GeNb2O6 in Cc was studied in r²SCANh, where its εs equals 35.7. CoAu2AlO4 in P-3m1 (carriers: holes) was studied in PBEsol, with the gap widened to HSE06's, where its high-frequency dielectric constant with the band gap corrected to the HSE06 value equals 10.4 and its ε_static (Eg widened to the HSE06 value) equals 14.2. Within Boltzmann equation in PET-MAD, on a structure that the potential relaxed and DFT didn't, CaLu2O4 in Fd-3m (temperature: 300) is found to have an average lattice thermal conductivity at 300 K from the Boltzmann transport equation with a machine-learned potential of 13.34 W m⁻¹ K⁻¹, a largest eigenvalue of the κl tensor at 300 K (MLIP + BTE) of 13.34 W m⁻¹ K⁻¹, a min. principal κL (300 K, BTE, MLIP) of 13.34 W m⁻¹ K⁻¹, a ratio of κL along the most conductive direction to that along the least conductive at 300 K (Boltzmann transport, ML interatomic potential) of 1.00, an average isotopically pure lattice thermal conductivity at 300 K (BTE, machine-learning potential) of 13.35 W m⁻¹ K⁻¹ and a MLIP-BTE average phonon linewidth normalized by frequency at 300 K of 1.88 %. Mg2ZnN2 in I4/mmm (temperature: 300, grain: 20) was studied in Boltzmann equation in r²SCAN, where its r2SCAN BTE lattice thermal conductivity at 300 K, averaged over x, y and z equals 46.73 W m⁻¹ K⁻¹, its lowest directional κL at 300 K (r2SCAN, phonon BTE) equals 45.04 W m⁻¹ K⁻¹, its κL,max/κL,min at 300 K (r2SCAN, BTE) equals 1.06, its r2SCAN Boltzmann-equation mean phonon linewidth relative to frequency at 300 K equals 0.66 %, its Wigner coherence term as a fraction of the total lattice thermal conductivity at 300 K (r2SCAN, Boltzmann transport) equals 0.40 % and its r²SCAN κl,avg at T = 300 K and grain size d = 20 nm equals 11.5 W m⁻¹ K⁻¹. Within r2SCAN, BaLaScZrO6 in P21 is found to have an εs of 31.9. Within r2SCAN, the (01-12) surface of W2ReC3 in R32 is found to have a vacuum work function of 3.98 eV. Within PBEsol, TiV11Ga3Si in Cm is found to have a volume per atom of 13.2 Å3/atom. Within HSE06, mercury amide chloride (Hg(NH2)Cl) in Pmma is found to have a calculated VBM–CBM gap of 3.88 eV. BaHg2Te3 in P-62m was studied in r²SCAN, static, by perturbation theory, where its static powder d_eff equals 80.85 pm/V and its maximum static SHG coefficient for parallel polarizations equals 117.16 pm/V. The (010) surface of MnAg3 in Imma was studied in r2SCAN, where its surface energy per unit area equals 1.15 J/m2. The (10-11) surface of Ag2Mg2CdTe4 in P-3m1 was studied in r²SCAN+rVV10, where its surface energy per unit area equals 0.45 J/m2. Within HSE06, TiSnO3 in R-3 is found to have a magnetic moment of 0.00 μ_B/atom.